[WC] orthorhombic gallium orthotantalate (Cmmm), +2% [100] uniaxial strain: calculated minimum vertical band gap = 1.903 eV
[DFT (LDA)] trigonal MoVS₂Se₂ (P3m1), 3 GPa: DOS within ~0.2 eV of E_F = 0.479 states/eV per atom, spin polarization around the Fermi energy = -13.06 %, largest single-site spin moment (m_max) = 0.354 μ_B
[HSE12s] MnSiAl (P42/mmc): calculated VBM–CBM gap = 0.00 eV
[LDA (VWN)] tetragonal PdAuAgSn (I4̄m2): DOS within ~0.2 eV of E_F = 0.408 states/eV per atom, mean magnitude of the group velocity on the Fermi surface = 8.178 10⁵ m/s
[DFT-r2SCAN] monoclinic YSc₂In₃TeS₅ (Cm): Te–neighbour distance averaged over the 6 closest atoms = 3.228 angstrom, S–neighbour distance averaged over the 6 closest atoms = 2.937 angstrom
[DFT-r2SCAN] hexagonal BaAuGe (P6₃/mmc): electron-phonon resistivity at 300 K = 57.4 micro-ohm cm
[PET-OMat-S+D3(BJ) (machine-learned potential)] orthorhombic Cd₃ZnTe₄ (Amm2), +1.5% [100] uniaxial strain (remark: without LO-TO splitting): highest Γ-point phonon frequency = 167 cm-1
[r2SCAN+D3(BJ)] hexagonal Ga₂TeSe (P6̄m2): lowest zone-center optical phonon frequency (negative if imaginary) = 18.17 cm-1
[DFT-PBEsol] ScHfRuPt (F-43m), on the lattice of ScHfRuCo: calculated VBM–CBM gap = 0.00 eV
[PET-MAD-S 1.6 (machine-learned potential)] trigonal In₅AlN₆ (P3m1): lowest zone-center optical phonon frequency (negative if imaginary) = 50.18 cm-1
[DFT-PBEsol] orthorhombic Zr₂VB₄ (Immm), +2.4% biaxial (001) strain at constant perpendicular cell length: calculated VBM–CBM gap = 0.00 eV
[MACE-MPA-0 (machine-learned potential)] tetragonal NaAgGa₂Te₄ (I4̄): compression modulus = 28 GPa
[MACE-MPA-0 (machine-learned potential)] BaSrTiNbO6 (F-43m): lowest zone-center optical phonon frequency (negative if imaginary) = 72.30 cm-1
[DFT-HSE06] tetragonal TiAuIn₂ (P4/mmm), -3.6% [001] uniaxial strain: volume per atom = 18.9 A^3/atom
[DFT (LDA)] cubic Zn₂Si (Fm3̄m), biaxial ε_∥ = +2%, (001) plane (remark: without LO-TO splitting): highest Γ-point phonon frequency = 253 cm-1
[PBEsol+DMFT] Tl3VSe4 (I-43m): highest long-lived on-site d-electron moment in the paramagnetic (PM) phase = 0.063 μ_B, instantaneous d-shell moment (maximum over sites) = 1.770 μ_B